When As4Pd7Y3 in C2/m, monoclinic is calculated with r2SCAN meta-GGA, the K0 is 132 GPa. We ran r2SCAN meta-GGA on Al2CO in R-3m and found that its K0 is 204 GPa. When MgP2Zn2 in P-3m1, trigonal is calculated with r²SCAN+rVV10, the K0 is 82 GPa. We ran r²SCAN+rVV10 on As7In24OsTe24 in Cm, monoclinic and found that its K0 is 33 GPa. We ran r²SCAN+rVV10 on Cd3Cl2O2 in P21/c, monoclinic and found that its K0 is 78 GPa. When Bi5NbO15TiW in Cc, monoclinic is calculated with r2SCAN meta-GGA, the K0 is 63 GPa. When CSeTi2 in P63/mmc, hexagonal is calculated with r2SCAN meta-GGA, the K0 is 172 GPa. When In3Ni2Sr3 in Cmcm, orthorhombic is calculated with r2SCAN meta-GGA, the K0 is 42 GPa. We ran r2SCAN meta-GGA on C3Nb2Ta in Immm, orthorhombic and found that its K0 is 321 GPa. We ran r2SCAN meta-GGA on ordered InAs0.25P0.75 in P-43m, cubic and found that its K0 is 66 GPa. We ran r2SCAN meta-GGA on IrZr3 in I-42m, tetragonal and found that its K0 is 127 GPa. We ran r²SCAN+rVV10 on BrCdHS in Pmn21, orthorhombic and found that its K0 is 42 GPa. When MnO6SnTe in P321, trigonal is calculated with r2SCAN meta-GGA, the K0 is 153 GPa. We ran r2SCAN meta-GGA on Nb4O6Sr in P4/mmm, tetragonal and found that its K0 is 207 GPa. When Sc3CoC4 in Immm is calculated with r²SCAN+rVV10, the K0 is 188 GPa. When CoGeNb4 in P4/mcc, tetragonal is calculated with r2SCAN meta-GGA, the K0 is 194 GPa. We ran r2SCAN meta-GGA on NdPd3S4 in Pm-3n and found that its K0 is 112 GPa. We ran r2SCAN meta-GGA on CuHo2S in Cmcm, orthorhombic and found that its K0 is 90 GPa. When CaNiSi in Pnma, orthorhombic is calculated with r2SCAN meta-GGA, the K0 is 87 GPa. When Ba4CaCu2Cr4F28 in C2 is calculated with r²SCAN+U, the K0 is 49 GPa. When CrN3PrTh in Imm2, orthorhombic is calculated with r²SCAN+rVV10, the K0 is 185 GPa. We ran r2SCAN meta-GGA on Ca5Ge3 in I4/mcm, tetragonal and found that its K0 is 41 GPa. When AlCu2Se3 in Cc, monoclinic is calculated with r²SCAN+rVV10, the K0 is 75 GPa. We ran r²SCAN+rVV10 on BaBiCa in I4/mmm, tetragonal and found that its K0 is 30 GPa.